Relaxed structures from a DFT study of these cases:
- a Ga dangling bond (backed by three N) with Mg in place of the Ga near the interface of Si3N4 on the polar faces of GaN
- a Ga dangling bond (backed by three N) near the interface of Si3N4 on the polar faces of GaN

They can include metastable forms and reference structures, such as a clean host or a free molecule. Learned potentials proposed many of the starting structures, and made any amorphous part.

A periodic cell (Ga74H20MgN146Si50), relaxed in HSE06:
291
Lattice="11.4786 0 0 -0.4415 11.4701 0 -0.2932 -0.2245 23.9293" pbc="T T T"
H 7.262 10.305 0.024
N 10.163 1.231 0.448
N 0.03 6.63 0.536
N 9.184 4.404 0.682
N 6.996 1.966 0.816
N 3.84 2.714 0.834
N 0.763 3.566 0.833
N 6.131 4.98 0.755
N 2.167 8.861 0.839
N 10.541 9.639 0.795
N 4.305 11.09 0.775
N 1.687 0.435 0.861
N 3.056 5.778 0.883
N 8.307 7.359 0.927
N 5.267 8.081 0.899
N 7.422 10.405 1.013
Ga 8.741 2.5 1.257
Ga 9.235 10.975 1.329
Ga 0.405 1.683 1.366
Ga 5.693 3.174 1.409
Ga 10.953 4.875 1.415
Ga 4.755 6.263 1.414
Ga 1.782 7.032 1.366
Ga 10.137 7.842 1.352
Ga 0.843 10.186 1.402
Ga 6.531 0.272 1.45
Ga 3.377 0.903 1.458
Ga 2.583 4.084 1.467
Ga 7.846 5.563 1.453
Ga 3.919 9.34 1.496
Ga 7.002 8.617 1.563
N 0.358 1.746 3.343
N 8.803 2.507 3.274
N 10.971 4.835 3.337
N 10.11 7.851 3.314
N 9.224 10.944 3.307
N 6.536 0.198 3.404
N 3.477 0.951 3.409
N 5.657 3.264 3.369
N 2.571 4.003 3.41
N 7.878 5.553 3.374
N 4.82 6.32 3.384
N 1.694 7.095 3.352
N 3.913 9.369 3.414
N 0.818 10.13 3.373
N 7.007 8.617 3.466
Ga 1.684 0.458 3.998
Ga 10.098 1.243 4.004
Ga 7.016 2 3.958
Ga 3.905 2.737 4.031
Ga 0.805 3.512 4.007
Ga 9.214 4.272 3.982
Ga 6.106 5.033 4.02
Ga 3.027 5.811 3.978
Ga -0.049 6.605 4.016
Ga 8.355 7.337 4.016
Ga 2.125 8.866 4.026
Ga 10.534 9.651 3.984
Ga 7.46 10.431 4.011
Ga 5.233 8.087 4.058
Ga 4.347 11.162 4.061
N 7.014 1.992 5.931
N 9.219 4.28 5.933
N 3.027 5.812 5.943
N 10.535 9.654 5.942
N 1.69 0.467 5.975
N 10.103 1.231 5.97
N 3.908 2.746 5.98
N 0.812 3.513 5.965
N 6.121 5.037 5.96
N -0.061 6.589 5.961
N 8.348 7.348 5.956
N 5.232 8.101 5.991
N 2.135 8.882 5.974
N 7.461 10.419 5.962
N 4.348 11.165 6.004
Ga 6.567 0.214 6.601
Ga 3.452 0.971 6.63
Ga 8.768 2.499 6.591
Ga 5.679 3.248 6.592
Ga 2.585 4.031 6.598
Ga 10.982 4.797 6.591
Ga 7.889 5.558 6.565
Ga 4.789 6.305 6.597
Ga 1.717 7.09 6.593
Ga 10.107 7.883 6.601
Ga 7.01 8.629 6.577
Ga 3.901 9.375 6.615
Ga 0.815 10.158 6.629
Ga 9.222 10.917 6.617
Ga 0.386 1.738 6.657
N 8.762 2.505 8.543
N 5.673 3.244 8.543
N 10.992 4.808 8.539
N 7.886 5.572 8.501
N 4.798 6.297 8.542
N 1.723 7.094 8.534
N 10.112 7.915 8.549
N 7.004 8.631 8.519
N 6.559 0.2 8.562
N 3.457 0.971 8.587
N 2.593 4.032 8.552
N 3.901 9.362 8.554
N 0.826 10.153 8.603
N 9.221 10.914 8.575
N 0.399 1.737 8.653
Ga 9.211 4.308 9.132
Ga -0.05 6.616 9.139
Ga 8.341 7.36 9.123
Ga 5.244 8.087 9.141
Ga 10.072 1.228 9.222
Ga 6.996 1.986 9.193
Ga 3.903 2.76 9.217
Ga 0.848 3.56 9.249
Ga 6.135 5.024 9.155
Ga 3.026 5.812 9.198
Ga 2.144 8.86 9.226
Ga 7.451 10.398 9.189
Ga 4.334 11.144 9.178
Ga 1.734 0.432 9.318
Ga 10.553 9.685 9.289
N 8.351 7.381 11.038
N 9.203 4.347 11.056
N 6.15 4.991 11.105
N 3.032 5.829 11.14
N -0.059 6.673 11.057
N 5.258 8.051 11.077
N 4.309 11.088 11.113
N 9.998 1.229 11.161
N 6.98 1.97 11.16
N 3.897 2.766 11.175
N 0.857 3.651 11.224
N 2.164 8.823 11.181
N 7.432 10.381 11.156
N 1.789 0.384 11.319
N 10.563 9.751 11.321
Mg 0.379 1.759 11.62
Ga 10.964 4.906 11.643
Ga 6.498 0.155 11.714
Ga 8.761 2.569 11.698
Ga 7.879 5.627 11.714
Ga 4.814 6.261 11.706
Ga 10.093 7.913 11.736
Ga 7.003 8.584 11.709
Ga 3.944 9.28 11.748
Ga 5.666 3.231 11.776
Ga 1.683 7.052 11.814
Ga 3.534 0.961 11.851
Ga 2.612 4.088 11.909
Ga 9.121 10.995 11.856
Ga 0.951 10.092 12.007
N 6.107 -0.027 13.541
H 3.898 1.163 13.464
N 8.98 2.942 13.552
N 10.799 5.205 13.586
N 8.09 5.767 13.632
N 5.024 6.092 13.603
N 9.994 7.816 13.634
N 6.984 8.269 13.6
N 1.4 7.124 13.741
N 4.059 8.667 13.747
N 2.956 4.28 13.792
N 5.577 3.135 13.861
N 9.018 -0.005 13.953
H -0.011 4.529 13.98
N 1.569 9.801 13.969
H 6.542 3.375 14.103
Si 9.166 4.57 14.074
H 4.267 9.601 14.129
Si 8.401 7.408 14.152
Si 5.496 7.599 14.196
Si -0.22 6.835 14.264
Si 4.559 4.64 14.351
Si 5.548 1.31 14.532
Si 2.385 8.327 14.484
H 9.304 10.96 14.502
H 0.523 2.542 14.572
Si 6.948 11.179 14.625
Si 8.814 1.713 14.715
N 0.56 3.381 15.133
N 7.228 1.375 15.263
Si 2.183 3.914 15.257
Si 0.889 10.581 15.255
N 1.487 0.806 15.457
N 9.212 4.318 15.74
N 10.669 10.62 15.691
N 3.352 2.727 15.833
N 4.633 0.442 15.89
N 10.1 1.826 15.898
N 5.69 7.638 15.908
N 8.465 7.85 15.861
N 6.581 10.169 15.929
N -0.393 6.782 16.015
N 4.692 4.815 16.085
Si 10.616 3.449 16.162
N 2.798 8.037 16.176
Si -0.124 0.778 16.292
Si 3 1.164 16.258
H 9.058 5.104 16.356
N 1.942 5.248 16.393
Si 7.032 8.582 16.438
Si 9.802 7.574 16.899
Si 4.373 7.918 16.902
N 1.302 10.05 16.9
Si 5.262 10.859 16.911
H 6.388 2.025 17.046
Si 4.518 3.321 16.971
Si 3.438 5.381 17.198
Si 0.488 5.745 17.151
Si -0.354 10.183 17.31
N 4.245 9.567 17.527
N 11.071 4.201 17.604
Si 2.514 9.161 17.597
N 5.668 2.33 17.705
H 6.81 6.043 17.84
N 2.56 1.348 17.902
N 10.312 8.899 17.944
N -0.151 0.301 18.006
N 9.4 6.421 18.089
N 4.057 6.685 18.098
N 6.837 0.111 18.17
N 3.486 3.988 18.192
N 7.082 8.76 18.152
H 2.05 0.596 18.337
N 0.602 6.735 18.585
H 8.726 2.136 18.701
Si 7.928 5.983 18.796
Si 2.666 2.714 18.928
Si 7.36 10.353 18.875
Si 10.061 3.881 19.043
Si 5.889 1.267 19.144
N 9.65 2.2 19.115
N 8.354 4.417 19.335
N 2.104 8.839 19.329
Si 10.359 0.675 19.425
Si 10.567 6.504 19.375
N 8.972 10.663 19.497
Si 10.103 9.288 19.641
Si 6.5 8.116 19.715
Si 4.274 6.266 19.818
N 4.973 -0.082 19.949
Si 1.602 7.255 19.933
N 1.303 3.02 19.966
N 3.822 2.273 20.097
N 10.931 4.966 20.07
N 5.424 4.892 20.169
N 7.495 6.849 20.246
N 2.563 5.851 20.267
N 9.892 7.763 20.318
N 4.893 7.915 20.265
N 6.636 9.745 20.314
N 6.395 2.47 20.353
Si 7.108 4.035 20.433
N 2.136 0.311 20.497
Si 1.125 4.648 20.609
N -0.03 9.882 20.587
Si 1.716 10.054 20.573
Si 4.892 3.351 20.745
Si 3.771 0.718 20.795
Si 4.78 9.731 20.797
N 10.989 0.926 21.139
Si 1.13 1.592 21.052
H -0.386 10.694 21.104
N 0.693 7.352 21.542
Si 8.688 7.361 21.468
H 0.149 8.212 21.493
N 3.137 9.88 21.665
Si 7.259 10.082 21.913
N 8.37 0.268 22.156
N 7.362 4.291 22.169
N 0.77 4.821 22.317
N 8.194 8.731 22.319
N 4.514 3.621 22.403
N 9.543 6.016 22.358
N 5.528 10.139 22.397
H 7.569 0.81 22.494
N 4.07 0.93 22.469
Si 9.807 1.248 22.51
N 1.674 2.294 22.535
N 10.12 3.023 22.524
H 5.483 6.105 22.553
Si -0.17 6.226 22.641
Si 8.968 4.387 22.836
Si 5.783 4.71 22.933
Si 3.425 2.397 23.043
Si 0.378 3.345 23.041
Si 4.052 10.822 22.954
H 1.928 8.642 23.749
H 10.182 9.403 23.706
H 7.964 7.297 23.848
H 5.015 7.913 23.811
